Simulation summary

DD-RSH-CAM run on ordered In0.75Al0.25As (P-43m), Fe-on-In substitution (Fe(In)), alloy with an ordered atomic arrangement (remark: this method missed its lab check on levels) finished: zero-phonon line for electron capture in charge state 0 = 0.76 eV, lattice relaxation energy for electron capture by the 0 charge state = 0.15 eV, avg. phonon energy (e⁻ capture at q = 0) = 28 meV, Huang–Rhys factor (lower bound) for electron capture in the 0 charge state = 5.2, classical barrier for nonradiative electron capture in the 0 charge state = 0.63 eV, E_em (radiative e⁻ capture, initial charge 0) = 0.61 eV
HSE run on polar orthorhombic (Pca21) HfO2 with Al on 3.12% of the cation sites and F on 1.56% of the anion sites, stress-free, one quasi-random Hf31AlO63F cell, single domain, axis 1 the long one and 3 along the polarization as counted from fluorite (remark: not checked against measurements) finished: stiffness coefficient C11 = 347 GPa, stiffness coefficient C22 = 413 GPa, stiffness coefficient C33 = 409 GPa, stiffness coefficient C23 = 132 GPa, stiffness coefficient C13 = 95 GPa, stiffness coefficient C12 = 131 GPa
scalar-relativistic r2SCAN run on neutral Na atom interacting with a neutral Te atom in vacuum, spin-polarized (unrestricted), lowest state found finished: N_α − N_β at R = 0.25 Å = 3, N_α − N_β at R = 0.3 Å = 3, N_α − N_β at R = 0.35 Å = 1, N_α − N_β at R = 0.45 Å = 1, N_α − N_β at R = 0.5 Å = 1, N_α − N_β at R = 0.6 Å = 1
LAK on r2SCAN geometries run on non-crystalline InGaZnO4, Ga atom (bonded to 4 O; 3.37 Å from the defect) (the lower in coupling of 2 such) at interstitial H (charge -1; as a hydroxyl; nearest metals Ga at 2.5 Å, Ga at 2.5 Å, Zn at 2.6 Å, Zn at 3.0 Å and In at 3.3 Å) (remark: such values missed their lab check; a learned potential made the glass; it may ionize in a larger cell; metals trap two of the electrons, and in HSE06 such forms are almost never as stable as charge +1; includes a lasting rearrangement of the glass) finished: quadrupole interaction constant C_Q of the ⁷¹Ga nucleus = -22.0 MHz